First-principles data

## R-Nb2O5 (C2/m), -3% uniaxial strain along [001]
r2SCAN meta-GGA results
remark: doubtful
lowest optical phonon at the zone centre (negative if imaginary): 58.94 cm⁻¹

## hcp iridium, +3.6% biaxial strain in the (11-20) plane
HSE06 hybrid DFT results
lowest optical phonon at the zone centre (negative if imaginary): 98.40 cm⁻¹

## Ti4Ru (I4/m), on the lattice of Zr4Ru
r2SCAN meta-GGA results
lowest optical phonon at the zone centre (negative if imaginary): 33.31 cm⁻¹

## Ga5AlP3As3 (P3m1)
r2SCAN meta-GGA results
lowest optical phonon at the zone centre (negative if imaginary): 45.06 cm⁻¹
mean lattice thermal conductivity at 300 K: 29.33 W/(m K)
lattice thermal conductivity across the c axis at 300 K: 35.50 W/(m K)
mean lattice thermal conductivity at 300 K with a single isotope of each element: 29.98 W/(m K)

## ScNi4Au (F-43m), +3.6% uniaxial strain along [111]
r2SCAN meta-GGA results
lowest optical phonon at the zone centre (negative if imaginary): 103.4 cm⁻¹

## indium orthotantalate (Cmmm), on the lattice of GaTaO4
r2SCAN meta-GGA results
lowest optical phonon at the zone centre (negative if imaginary): -145.3 cm⁻¹

## Ti2ZnCl4 (C2/m), at 2 GPa
DFT-LDA results
lowest optical phonon at the zone centre (negative if imaginary): 20.51 cm⁻¹

## CdZn4Se4Te (Imm2)
PET-OMat-S (machine-learned potential) results
lowest optical phonon at the zone centre (negative if imaginary): 36.09 cm⁻¹

## cubic magnesium dioxide, -4.5% biaxial strain in the (001) plane
GAM results
lowest optical phonon at the zone centre (negative if imaginary): 213.9 cm⁻¹

## copper zinc tin sulphide (I-4), -4.5% uniaxial strain along [001]
r2SCAN meta-GGA results
lowest optical phonon at the zone centre (negative if imaginary): 74.13 cm⁻¹
mean lattice thermal conductivity at 300 K: 9.563 W/(m K)
lattice thermal conductivity across the c axis at 300 K: 9.668 W/(m K)
lattice thermal conductivity along the c axis at 300 K: 9.354 W/(m K)
mean lattice thermal conductivity at 300 K with a single isotope of each element: 9.671 W/(m K)
measured: unstrained Cu2ZnSnS4 (I-4): thermal conductivity = 4.72 W/(m K) (300 K)

## KTl2InF4 (Pm)
r2SCAN meta-GGA results
lowest optical phonon at the zone centre (negative if imaginary): -92.53 cm⁻¹
mean electronic relative permittivity: 3.885
long-wavelength refractive index (mean over directions): 1.971

## WPd2In (P4/mmm)
HSE12s+SOC results
lowest optical phonon at the zone centre (negative if imaginary): 90.53 cm⁻¹

## elemental iodine (P2/c), -2% biaxial strain in the (001) plane
DFT-LDA results
lowest optical phonon at the zone centre (negative if imaginary): 34.12 cm⁻¹

## Al4C2SSe (I-4), +3.6% shear strain between [100] and [001]
DFT (PBEsol) results
lowest optical phonon at the zone centre (negative if imaginary): 157.1 cm⁻¹

## BaMgAu2Zn2 (P-3m1)
DFT (PBEsol) results
lowest optical phonon at the zone centre (negative if imaginary): 51.19 cm⁻¹
resistivity from phonons at 300 K (in the basal plane): 13.40 μΩ cm
electron-phonon coupling constant λ: 0.463
electrons' mean free path at 300 K: 8.051 nm

## MgYAu2Hg2 (P-3m1)
HSE06 hybrid DFT results
lowest optical phonon at the zone centre (negative if imaginary): 35.14 cm⁻¹

## Na2GeN2 (I4/mmm), +1.5% biaxial strain in the (100) plane
r2SCAN meta-GGA results
lowest optical phonon at the zone centre (negative if imaginary): 104.7 cm⁻¹

## L12 HfPt3, -1.5% biaxial strain in the (001) plane
r2SCAN meta-GGA results
lowest optical phonon at the zone centre (negative if imaginary): 109.6 cm⁻¹

## In4PAsSb2 (R3m), at 1.5 GPa
MACE-MPA-0+D3(BJ) (machine-learned potential) results
lowest optical phonon at the zone centre (negative if imaginary): 24.64 cm⁻¹

## InGaAsSb (R3m)
r2SCAN meta-GGA results
lowest optical phonon at the zone centre (negative if imaginary): 31.68 cm⁻¹

## In3GaSe2S2 (R3m)
r2SCAN+D3(BJ) results
lowest optical phonon at the zone centre (negative if imaginary): 19.22 cm⁻¹

## AuAgCl6 (P312), +2.25% shear strain between [0001] and [1-100]
r2SCAN meta-GGA results
lowest optical phonon at the zone centre (negative if imaginary): 46.91 cm⁻¹

## LaTi2Ir2 (I4/mmm)
DFT (PBEsol) results
lowest optical phonon at the zone centre (negative if imaginary): 94.80 cm⁻¹
resistivity from phonons at 300 K (in the basal plane): 34.13 μΩ cm
resistivity from phonons at 300 K (along c): 58.67 μΩ cm
electron-phonon coupling constant λ: 0.427
electrons' mean free path at 300 K: 3.716 nm

## VPbO2 (R-3m), +1% uniaxial strain along [1-100]
DFT (PBEsol) results
lowest optical phonon at the zone centre (negative if imaginary): 31.12 cm⁻¹